[r2SCAN meta-GGA] cubic platinum dialuminide [Fm-3m, cubic], off-center O on the Al site (remark: not checked against measurements; a host atom left its site as it relaxed): formation energy relative to the most stable O site in the extreme Pt-rich limit, where a native defect has zero formation energy = 1.88 eV, formation energy relative to the most stable O site in the extreme Al-rich limit, where a native defect has zero formation energy = 4.06 eV, formation energy relative to the most stable O site, at the midpoint of the chemical potential range = 2.95 eV